Computed values

With HISS, we obtain for an N vacancy near the interface of Al2O3 on Al0.25Ga0.75N(0001) (6.1 Å into the Al0.25Ga0.75N from interface 2, the N face, (000-1), of Al0.25Ga0.75N against Al2O3, total charge +1, reaction: the N vacancy + H2 → 2 H on its cations) (remark: one path at one site in one model; the H2 is bound to the site; the start is hardly a minimum; more than one step, with one saddle converged; not checked against measurements) a forward barrier of 0.04 eV.
With harmonic transition-state theory on RPBE//rev-vdW-DF2, we obtain for the elementary step CH3CH2OH* → CH3CH2O* + H* on CO-covered Mo(110) with 10.7 preadsorbed CO per nm² (lateral cell area: 1.12 nm²) (remark: any barrier to entering the layer is left out) a log10 of the reaction probability per collision from the gas (300 °C, if the layer doesn't block it) of -18.8.